{"formula": "x = 1.75 composition of a-SiOₓ modeled by Si₄₀O₇₀", "case": "one HF molecule", "xc": "r2SCAN+rVV10", "remark": "not checked against measurements; the glass is a bond-switching model", "median lowest-site insertion energy E_ins (5 cells, free-gas reference, negative = bound) [eV]": -0.57, "energy of solution from the free gas into the most stable site, zero-point energy included (negative if bound, median of 5 simulation cells) [eV]": -0.49}
{"formula": "clean Rh(111) surface", "case": "C atom (in CH3; bonded to 3 H, and to 3 Rh of the surface) of the adsorbed product of the step NMe2* → NMe* + CH3* (earlier: NMe2 is adsorbed alone), coverage 1.01 × 10¹⁴ cm⁻²", "xc": "r2SCAN ΔSCF on r2SCAN+rVV10 geometries", "remark": "its lab check passed, but had no case like this; the product may have lower forms", "binding energy of the C 1s photoemission line (zero at the Fermi level, calibrated using one measured line) [eV]": 284.04}
{"formula": "wurtzite AlN", "sg": "P63mc", "case": "Y on Al's site next to interstitial N, charge +2, spin 1/2, about C1 symmetry, nucleus: Al with 4 N at 1.82 to 1.96 Å, 2.79 Å from the atom with the most spin", "xc": "DD-PBE0 on HSE06 geometries", "remark": "the isotropic part lacks core polarization", "isotropic ²⁷Al HFCC [MHz]": 26.8, "²⁷Al dipolar hyperfine coupling b (A∥ = a_iso + 2b) [MHz]": 7.54}
{"formula": "polar orthorhombic hafnium oxide", "sg": "#29", "case": "Y_Hf-Al_Hf, charge -1, spin 1/2, about C1 symmetry, nucleus: Hf with 7 O at 2.02 to 2.29 Å, 2.29 Å from the atom with the most spin", "xc": "HSE06 hybrid DFT", "remark": "this charge is never the stable one; the electron may be partly the host's own; the isotropic part lacks core polarization", "¹⁷⁷Hf A-tensor eigenvalue of smallest magnitude [MHz]": -9.32, "principal component of A(¹⁷⁷Hf) with the second-largest magnitude [MHz]": -9.38, "largest-magnitude principal value of the ¹⁷⁷Hf hyperfine tensor [MHz]": -10.2}
{"formula": "amorphous In-Zn oxide (In:Zn = 1:1)", "case": "hydroxyl's O at interstitial H (charge +1)", "xc": "r2SCAN with a full core hole", "remark": "such values missed their lab check; a learned potential made the glass; some sites aren't minima in HSE06; some sites include a lasting rearrangement of the glass", "first-moment (centroid) shift ΔE of the O K-edge absorption versus the same atom in the defect-free host, mean for the 6 sites coordinated to 1 In and 2 Zn [eV]": 0.97, "average defect-induced shift in the spectral centroid of the O K edge, same atom with and without the defect, for the 4 absorbing sites bonded to 3 Zn [eV]": 0.90}
{"formula": "clean strained Si(001)-(2×1), ε∥ = +1.5%", "case": "reaction C (second layer) + Si (top layer) → C (top layer) + Si (second layer) (direct exchange between the top two layers; the two bonded atoms swap places directly, with no adatom or vacancy to help), 2.44 nm² surface cell", "xc": "RPBE//r2SCAN+rVV10", "remark": "not checked against measurements; the reference surface relaxed to a lower form", "ΔrE [eV]": -0.45}
{"formula": "Mo", "sg": "Im-3m", "case": "ordered alloy with Mn on 1 of 16 Mo sites, neutral Mo15Mn cell of symmetry Pm-3m", "xc": "r2SCAN meta-GGA", "average lattice constant a (per host unit cell) [Å]": 3.144, "Mn magnetic moment [μB]": 3.22}
{"formula": "oxidation of the Si–Ge bond in SiH(GeH₃)₂-GeH₃ (a cluster model of SiGe) by aqueous H₂O₂ in the presence of HF", "case": "stepwise oxidation by 1 molar preassociated etchant with 3 added explicit waters", "xc": "LC-ωPBE-D3(BJ)/SMD//B3LYP-D4", "remark": "this method missed its lab check; the change with temperature is unreliable; ωB97M-V's barriers for Ge and SiGe are far above those from measured etch rates", "lg(k/s⁻¹) per bond from Eyring theory at 80 °C and c(preassociated etchant) = 1 mol/L": -12.2}
{"formula": "(112̄0)-oriented α-AlF₃", "case": "reaction AlBr* + 2 F* → Al vacancy + AlF2Br(g) at a top Al atom (originally bonded to 5 F), 1.39 nm² surface cell", "xc": "r2SCAN+rVV10", "remark": "not checked against measurements", "desorption energy (E_des) of the etch product [eV]": 4.22}
{"formula": "reaction ScCp3* → ScCp2* + (Cp)* on Al/Sc-terminated Al3Sc(111) precovered with 15.3 Al per nm²", "case": "surface cell area 2.03 nm²", "xc": "r2SCAN+rVV10//rev-vdW-DF2", "remark": "the same calculation in rev-vdW-DF2 missed its lab check on clean surfaces' barriers; the surface itself rearranges; the layer rearranges into a higher form than its reference, and a lower one may exist; only an estimate, as no saddle converged", "intrinsic activation energy of the surface step, from the adsorbed reactant [eV]": 0.60, "transition-state energy referenced to the vapor-phase reactant [eV]": -0.34}
{"formula": "α-cristobalite SiO₂(101) surface with 4.9 single silanol groups/nm²", "case": "reaction B-O-H* + Sn(NMe2)4 → B-O-Sn(NMe2)3* + HNMe2 (next cycle's ligand exchange; following O-H* + BCl3 → O-BCl2* + HCl and then O-BCl2* + H2O → O-BCl(OH)* + HCl and then O-BCl(OH)* + H2O → O-B(OH)2* + HCl; the grafted B is bonded to one O of the surface), 1.63 nm² supercell", "xc": "r2SCAN+rVV10", "vacuum-referenced highest occupied level of the reacted slab once any volatile product has desorbed [eV]": -5.32, "E_LUMO of the reacted slab vs. vacuum (any gas-phase product removed) [eV]": -1.76, "shift in the cell's dipole toward the vacuum after the step and purge of any gaseous product, referenced to the pre-step surface [e Å]": 1.00}
{"formula": "hydroxylated anatase TiO2(001), with 4.7 terminal OH per nm²", "case": "surface O atom (bonded to Ti; accepting an H bond from N, accepting an H bond from O; 0.3 Å below the adsorbate-free surface's top heavy atom) beside reacted Zr(NMe2)4 (turned into C8H26N4Zr (with H2 from the slab, on O)), coverage 0.78 per nm²", "xc": "HSE06 ΔSCF on r2SCAN+rVV10 geometries", "remark": "its lab check passed, but had no case like this; the real surface's full reconstruction is left out; other products may be lower", "O 1s BE (vs. E_vac of the adsorbate-free surface, one-point calibration to experiment) [eV]": 535.03, "O 1s binding energy shift relative to the substrate peak [eV]": -0.73}